DFT results

At the DFT (LDA) level, Ga substituting for Zn (site 3 of 4) in MgZn2O3 (space group P3m1) (1 in 12) (remark: doubtful: it includes the strain energy of another functional's geometry) shows a substitution energy of 0.10 eV.
According to PET-MAD-S 1.6 (machine-learned potential), Na substituting for Hf in HfZrC (space group Pmn21) (1 in 8) has a substitution energy of 3.09 eV.
At the DFT-PBEsol level, the point defect Al_Mg in ordered Mg0.5Cd0.5S0.5Se0.5 (space group P3m1, no. 156) (sublattice concentration 1/9) (remark: doubtful) shows a substitution energy of 1.70 eV.
According to DFT (LDA), the point defect N_P (site 3 of 3) in Ga3BP3Sb (space group Pmm2, no. 25) (sublattice concentration 1/12) has a substitution energy of 0.42 eV.
According to DFT-r2SCAN, the point defect B_C in Si9C (space group R3m, no. 160) (sublattice concentration 1/4) has a substitution energy of -0.87 eV.
At the PET-OMat-S (machine-learned potential) level, the point defect Sn_As in Na3AsS4 (space group I-43m, no. 217) (sublattice concentration 1/4) shows a substitution energy of 0.11 eV.
At the TPSS level, the point defect Sb_Se in Mg2HgS2Se (space group P3m1, no. 156) (sublattice concentration 1/4) (remark: doubtful: it includes the strain energy of another functional's geometry) shows a substitution energy of 1.59 eV.
At the DFT-r2SCAN level, the point defect Li_Zn in Mg2ZnO3 (space group P2/m, no. 10) (sublattice concentration 1/8) shows a substitution energy of 0.33 eV.
At the DFT-PBE level, P substituting for As in Cu4SbAs (space group P4mm) (1 in 4) shows a substitution energy of 0.13 eV.
At the DFT-PBE level, Hg substituting for Ga in GaAlO3 (space group R3c) (1 in 8) shows a substitution energy of 6.27 eV.
According to DFT (LDA), Sb substituting for Mo (next to 6 Se) in Mo2SSe3 (space group P3m1) (1 in 8) (remark: doubtful: it includes the strain energy of another functional's geometry) has a substitution energy of 5.13 eV.
According to DFT-PBE, the point defect As_N (site 4 of 4) in ordered Al0.5In0.5N (space group Cm, no. 8) (sublattice concentration 1/16) has a substitution energy of 2.63 eV.
According to optB88-vdW, the point defect As_Si in PdSi (space group P2_13, no. 198) (sublattice concentration 1/16) (remark: doubtful: it includes the strain energy of another functional's geometry) has a substitution energy of 0.29 eV.
According to DFT-PBEsol, the point defect Pb_Nb in ordered ZrTa0.5Nb0.5N2 (space group Pmm2, no. 25) (sublattice concentration 1/4) has a substitution energy of 6.45 eV.
At the DFT-r2SCAN level, the point defect P_Se in Sn2SeO3 (space group R-3m, no. 166) (sublattice concentration 1/4) shows a substitution energy of 2.32 eV.
According to r2SCAN+D3(BJ), the point defect As_Se (site 2 of 2) in γ-GaSe (space group R3m, no. 160) (sublattice concentration 1/14) has a substitution energy of 1.53 eV.
According to optB88-vdW, the point defect Mg_Zn in Ta6NiZn (space group Pm-3, no. 200) (sublattice concentration 1/4) (remark: doubtful: it includes the strain energy of another functional's geometry) has a substitution energy of 1.07 eV.
At the DFT-PBEsol level, the point defect Cu_Li (next to 1 Cd, 10 Li and 3 Zn) in ordered Li3Cd0.5Zn0.5 (space group R-3m, no. 166) (sublattice concentration 1/24) shows a substitution energy of 0.02 eV.
At the DFT-PBEsol level, the point defect N_O in 2H delafossite AgAlO2 (sublattice concentration 1/16) shows a substitution energy of 4.88 eV.
According to DFT-r2SCAN, the point defect Ta_V (next to 4 C and 2 N) in V2CN (space group P4/mmm, no. 123) (sublattice concentration 1/16) has a substitution energy of 0.13 eV.
According to DFT-PBEsol, the point defect In_Tl in hcp Tl (sublattice concentration 1/36) has a substitution energy of 0.06 eV.
According to SevenNet-0 (machine-learned potential), Fe substituting for Ru in TaRu3 (space group Pm-3m) (1 in 24) has a substitution energy of 0.31 eV.
At the DFT (LDA) level, the point defect C_N in BN (space group Fmm2, no. 42) (+0.75% biaxial strain in the (010) plane, 1/12 doping) (remark: doubtful: it includes the strain energy of another functional's geometry) shows a substitution energy of 4.77 eV.
According to DFT-PBE, the point defect C_N (site 1 of 2) in β-Si3N4 (space group P6_3/m, no. 176) (sublattice concentration 1/16) (remark: doubtful: it includes the strain energy of another functional's geometry) has a substitution energy of 3.42 eV.